Simulation summary

PBEsol ΔSCF on r²SCAN geometries predicts that the complex formed by a native O interstitial and Ge on the Zr site (O_i–Ge_Zr) in monoclinic ZrO2 (charge 0, on the O site with 4 Zr at 2.15 to 2.27 Å, atom: Zr with 8 O at 2.03 to 2.66 Å, 2.7 Å from the defect) (remark: such values missed their lab check, which had only other elements) has a ΔE_B(Zr 3d) relative to the perfect crystal of -0.15 eV.